crystal	space group	case	functional	remark	result
LaAlRu	Imma	+0.75% biaxial strain in the (001) plane	PBE	-	longest La bond length in the first coordination shell 2.791 angstrom; out-of-plane strain normal to (001) -0.744 %
Br4Cl2LaSc	No. 6	-1.5% uniaxial deformation along [001]	r2SCAN	doubtful: the cell may not be fully relaxed	longest La bond length in the first coordination shell 3.470 angstrom; mean ε_trans -0.718 %
Ga4La2NiPd	No. 38	+1% uniaxial deformation along [010]	PBEsol	-	longest La bond length in the first coordination shell 3.414 angstrom; mean ε_trans -0.262 %
CaLa2TiO6	P21/c	+1.5% uniaxial strain along [010]	PBEsol	-	longest La bond length in the first coordination shell 2.952 angstrom; mean ε_trans -0.496 %
BLaN2	No. 2	ε_biax = -3% in the (010) plane	PBEsol	-	longest La bond length in the first coordination shell 3.010 angstrom; out-of-plane strain normal to (010) 2.884 %
LaO9Ta3	No. 12	+1.6% uniaxial deformation along [001]	PBEsol	-	longest La bond length in the first coordination shell 2.812 angstrom; mean ε_trans -0.592 %
Ba2LaNbO6	No. 12	ε_biax = -2% in the (100) plane	PBEsol	-	longest La bond length in the first coordination shell 2.417 angstrom; out-of-plane strain normal to (100) 1.535 %
La2LuO9Y3	No. 8	ε_biax = -3% in the (100) plane	PBE	-	longest La bond length in the first coordination shell 2.993 angstrom; out-of-plane strain normal to (100) 3.423 %
La3Al3N2O6	Cm	+1.5% uniaxial strain along [010]	PBEsol	-	longest La bond length in the first coordination shell 2.661 angstrom; mean ε_trans -0.430 %
CeLaZn4	No. 44	ε_biax = -0.75% in the (001) plane	PBEsol	-	longest La bond length in the first coordination shell 3.874 angstrom; out-of-plane strain normal to (001) 1.163 %
FeLa4Mn3Si4	No. 25	ε_biax = +3% in the (001) plane	PBEsol	-	longest La bond length in the first coordination shell 3.278 angstrom; out-of-plane strain normal to (001) -4.717 %
LaCuS2	P21/c	+2% uniaxial strain along [010]	PBEsol	-	longest La bond length in the first coordination shell 3.493 angstrom; mean ε_trans -0.669 %
LaZn2	Imma	-0.8% biaxial strain in the (001) plane	r2SCAN	-	longest La bond length in the first coordination shell 3.901 angstrom; out-of-plane strain normal to (001) 1.299 %
Ca3La3Sn2	No. 47	ε_biax = -4.5% in the (001) plane	PBEsol	-	longest La bond length in the first coordination shell 3.568 angstrom; out-of-plane strain normal to (001) 3.216 %
KLaSiS4	P21/m	-1% uniaxial strain along [100]	r2SCAN	-	longest La bond length in the first coordination shell 2.984 angstrom; mean ε_trans 0.270 %
CuLaO4Sr	No. 65	-	r2SCAN	-	longest La bond length in the first coordination shell 2.747 angstrom
AsLaTe	No. 62	-	r2SCAN	-	longest La bond length in the first coordination shell 3.361 angstrom
LaLuO3	Pnma	+1.6% biaxial strain in the (010) plane	PBEsol	-	longest La bond length in the first coordination shell 2.971 angstrom; out-of-plane strain normal to (010) -1.564 %
LaZrNO2	Pmma	at 10 GPa	r2SCAN	-	longest La bond length in the first coordination shell 2.407 angstrom; relative volume change -5.189 %
La2O6W	No. 19	+1% uniaxial deformation along [010]	r2SCAN	-	longest La bond length in the first coordination shell 2.691 angstrom; mean ε_trans -0.286 %
La2O7Ti2	No. 36	ε_biax = -0.75% in the (001) plane	PBE	-	longest La bond length in the first coordination shell 2.873 angstrom; out-of-plane strain normal to (001) 1.089 %
La2PtSi6	No. 38	-	PBEsol	-	longest La bond length in the first coordination shell 3.351 angstrom
LaTe6Y	No. 38	ε_biax = +1.6% in the (001) plane	PBE+D3(BJ)	-	longest La bond length in the first coordination shell 3.373 angstrom; out-of-plane strain normal to (001) -1.026 %
Bi4LaPt4Y3	No. 8	ε_biax = +2.4% in the (001) plane	PBEsol	-	longest La bond length in the first coordination shell 3.016 angstrom; out-of-plane strain normal to (001) -2.029 %